First-principles data

ScRhCuAu (Pmmm) / r2SCAN / ρλ along the worst axis: 35.2 ×10⁻¹⁶ Ω m²
magnesium rhodium tin silicide Mg4Rh2SnSi (P-6m2, no. 187) / r2SCAN / Rh 4d contribution to N(EF) in states per eV per Rh atom: 0.29 / Sn 5s contribution to N(EF) in states per eV per Sn atom: 0.035 / Sn 5p contribution to N(EF) in states per eV per Sn atom: 0.41 / Si 3p contribution to N(EF) in states per eV per Si atom: 0.39